First-principles data

1. Al(N(CH3)2)3 adsorbed on Al-terminated θ-CuAl2(001) precovered with 21.9 Cu per nm², 1.83 nm² cell: optB88-vdW//rev-vdW-DF2 (remark: the same calculation in rev-vdW-DF2 missed its lab check on clean surfaces; the surface itself rearranges; the layer has a lower arrangement that the search missed; the layer is metastable) adsorption energy ΔE_ads (exothermic negative) -3.06 eV, weakening of adsorption relative to the clean surface (positive if weaker) -0.27 eV
2. SiH2Cl2 adsorbed on Si-terminated TaSi2(10-12) precovered with 9.2 Cl per nm², 1.53 nm² cell: optB88-vdW//rev-vdW-DF2 (remark: the same calculation in rev-vdW-DF2 missed its lab check on clean surfaces; the surface itself rearranges; the layer rearranges into a lower form than its reference; it may split as it lands; may include a further rebuilding of the surface; the layer is metastable) adsorption energy ΔE_ads (exothermic negative) -0.43 eV
3. acetic acid adsorbed on GaAs(100)-(2×2), ending in As-S pairs, coverage 0.78 per nm², intact: r2SCAN+rVV10 (remark: not checked against measurements) adsorbate binding energy E_b (more negative = stronger binding) -0.73 eV
4. CH3Br(ads) on the mixed Mo–Si termination of tetragonal MoSi2(110): rev-vdW-DF2 (remark: this method missed its lab check) adsorption energy ΔE_ads (exothermic negative) -0.84 eV, formation energy E_f with respect to gaseous CH4, HBr and H2 -0.08 eV
5. acetic acid adsorbed on TiN(111), with a full layer of F in the places of the next N, coverage 1.08 per nm², intact: rev-vdW-DF2 (remark: not checked against measurements; an idealized termination) adsorbate binding energy E_b (more negative = stronger binding) -0.26 eV
6. MeOH adsorbed on bare Si(111), with adatoms and rest atoms (2×2), coverage 0.65 per nm², intact: HSE06-D3//r2SCAN+rVV10 (remark: the same calculation in r2SCAN+rVV10 missed its lab check) adsorbate binding energy E_b (more negative = stronger binding) -0.62 eV
7. Si2H6 adsorbed on the N(CH3)2-precovered Si-terminated NbSi2(10-12) surface (3.9 N(CH3)2/nm²), 1.53 nm² cell: optB88-vdW//rev-vdW-DF2 (remark: the same calculation in rev-vdW-DF2 missed its lab check on clean surfaces; the layer rearranges into a higher form than its reference, and a lower one may exist; an adsorbed state may be short-lived) adsorption energy ΔE_ads (exothermic negative) -0.22 eV
8. hexafluorobutadiene adsorbed on bare monoclinic HfO2(001), coverage 0.95 per nm², intact: rev-vdW-DF2//r2SCAN+rVV10 (remark: not checked against measurements; the surface is metastable, as it has a lower form; at best metastable, as a reacted form is lower in r2SCAN+rVV10; a bond of the surface opens) adsorbate binding energy E_b (more negative = stronger binding) -1.82 eV
9. HBr adsorbed on a fluorinated anatase TiO2(001) surface with 4.7 F per nm² in terminal (singly coordinated) sites, coverage 0.78 per nm², intact: RPBE-D3//r2SCAN+rVV10 (remark: not checked against measurements; the real surface's reconstruction is left out) adsorbate binding energy E_b (more negative = stronger binding) -0.13 eV
10. SiH3CH3 on Cp-covered NiSi(111) (mixed Ni/Si termination, initially 1.9 Cp ligands per nm²), 1.54 nm² cell: RPBE//rev-vdW-DF2 (remark: the same calculation in rev-vdW-DF2 missed its lab check on clean surfaces; an adsorbed state may be short-lived) adsorption energy ΔE_ads (exothermic negative) 0.09 eV
11. NH2 adsorbed on bare Ag(111), coverage 0.87 per nm², intact: vdW-DF2 (remark: the same calculation in r2SCAN+rVV10 missed its lab check) adsorbate binding energy E_b (more negative = stronger binding) -1.63 eV
12. Ta(NtBu)(NEt2)3 adsorbed on 4H-SiC(0001), with one H on each top Si atom, coverage 0.64 per nm², intact: HSE06-D3//r2SCAN+rVV10 (remark: not checked against measurements) adsorbate binding energy E_b (more negative = stronger binding) -1.03 eV
13. SiH2Cl2 on the 2×1 Ge(100) surface, each dimer half SH- and half H-terminated, with the SH ends all on one side of the row, coverage 0.78 per nm², intact: ωB97M-V//r2SCAN+rVV10 (remark: not checked against measurements) adsorbate binding energy E_b (more negative = stronger binding) -0.46 eV
14. MeOH adsorbed on AlN(10-10), with one NH2 on each top Al and one H on each top N, coverage 1.08 per nm², intact: rev-vdW-DF2//r2SCAN+rVV10 (remark: not checked against measurements) adsorbate binding energy E_b (more negative = stronger binding) -0.54 eV
15. HCHO adsorbed on Mo(110) precovered with 1.7 C6H6 per nm², 1.75 nm² cell: r2SCAN+rVV10//rev-vdW-DF2 (remark: the same calculation in rev-vdW-DF2 missed its lab check on clean surfaces) adsorption energy ΔE_ads (exothermic negative) -2.68 eV
16. W(CO)6 adsorbed on the hydroxylated (110) surface of rutile SnO2 carrying 4.7 terminal and 4.7 bridging OH per nm², coverage 0.78 per nm², intact: RPBE-D3//r2SCAN+rVV10 (remark: not checked against measurements; depends on the slab's thickness) adsorbate binding energy E_b (more negative = stronger binding) -0.40 eV